First-principles data

1. cotunnite-type lead bromide (#62), (101) facet, Br termination above Pb, from the bulk band edges: r2SCAN+rVV10 ionization potential 7.08 eV
2. Mg4P6ON12 (#217), (100) facet, a half layer of P termination above Mg2N4, from the bulk band edges: HSE06 hybrid DFT electron affinity 1.77 eV